| compound | space group | case | theory | result | experiment |
|---|---|---|---|---|---|
| Hf4Pd | No. 139 | - | r2SCAN meta-GGA | C_abs/V of a small sphere in water (400–700 nm) 18 μm²/μm³; C_abs/V of a small sphere in water (700–1350 nm) 4.8 μm²/μm³ | - |
| Li4NiO6Sb | No. 5 | - | r2SCAN+U | largest on-site spin moment (sphere-integrated) 0.98 μB | - |
| Al2AuPtTi2 | No. 187 | - | r2SCAN meta-GGA | unscreened Drude ħω_p 3.92 eV; smallest principal value of unscreened ħω_p 3.40 eV; first (lowest) plasmon energy 15.86 eV; LSPR quality factor −ε′/ε″ (λ = 633 nm) 0.00; solar absorptance at zero transmittance 45 %; visible light transmittance of a 10 nm film 26 % | - |
| AgAs2Pd5 | No. 71 | - | r2SCAN meta-GGA | second-order elastic constant C44 47.1 GPa; second-order elastic constant C55 0.5 GPa; second-order elastic constant C66 43.6 GPa | - |
| LiBO2 | P21/c | - | r2SCAN shifted to the HSE06 gap | n(0) 1.57; ε∞ 2.45; index of refraction at 589 nm 1.58; Δn(λ → ∞) 0.120; double refraction for 589 nm light 0.124; νd 76 | - |
| AgRbSe4 | No. 19 | - | r2SCAN+rVV10 | Bader partial charge averaged over Rb sites 0.82 e; Bader partial charge averaged over Ag sites 0.27 e; Bader partial charge averaged over Se sites -0.27 e | - |
| Cs3RbBr4 | Cmmm | - | HSE06 hybrid DFT | calculated direct band gap 5.51 eV; calculated SOC-corrected band gap 5.33 eV; calculated minimum vertical band gap in the presence of SOC 5.33 eV | - |
| ZnGa2Te2S2 | P1 | - | r2SCAN+rVV10 shifted to the HSE06 gap | n(0) 2.71; ε∞ 7.33; index of refraction at 589 nm 2.98; Δn(λ → ∞) 0.143; double refraction for 589 nm light 0.254; direct-transition absorption onset at α = 1 × 10⁴ cm⁻¹ 2.52 eV | - |
| matlockite-type BaFI | No. 129 | - | r2SCAN+rVV10 | shear modulus μ 18.5 GPa; E 47.1 GPa; Poisson's ratio ν 0.28; ρ 5.50 g cm⁻³; incompressibility K 33.8 GPa; universal anisotropic index 1.1 | bulk modulus 47 GPa; BaFI (P4/nmm): density 5.45 g/cm³ (Eu-doped) |
| SnTiZr2 | No. 123 | - | r2SCAN meta-GGA | Vzz at the Zr nucleus -6.77 ×10²¹ V/m²; ηQ(Zr) 0.49; Zr quadrupolar coupling constant CQ (absolute value) 28.8 MHz; highest nuclear quadrupole resonance frequency of zirconium 8.29 MHz; Vzz at the Ti nucleus -2.61 ×10²¹ V/m²; ηQ(Ti) 0.00 | - |
| CaSn6Sr2 | No. 12 | - | r2SCAN meta-GGA | dNN(Sn–Sn) 2.91 Å; minimum Ca–Sn interatomic distance 3.17 Å; minimum Sr–Sn interatomic distance 3.52 Å | - |
| Te2Y | No. 71 | - | HSE06 hybrid DFT | calculated SOC-corrected band gap 0.00 eV | - |
| Cl5Rb7Te | No. 63 | - | r2SCAN+rVV10 | mean Bader atomic volume of rubidium 30.3 Å^3; mean Bader atomic volume of tellurium 69.0 Å^3; mean Bader atomic volume of chlorine 40.2 Å^3 | - |
| HfIr2Yb | No. 123 | 193Ir Mössbauer spectroscopy | r2SCAN meta-GGA | chemical isomer shift of Ir relative to iridium metal 1.18 mm/s | - |
| CuPaS3Tl | No. 63 | - | r2SCAN meta-GGA | mean atomic volume 24.6 Å3/atom | - |
| Ba2GaIn4Sn3 | No. 115 | - | r2SCAN meta-GGA | interband imaginary permittivity ε″ at 0.5 eV 44; interband imaginary permittivity ε″ at 0.75 eV 33; interband imaginary permittivity ε″ at 1 eV 21; interband imaginary permittivity ε″ at 1.25 eV 20; interband imaginary permittivity ε″ at 1.5 eV 21; interband imaginary permittivity ε″ at 2 eV 28 | - |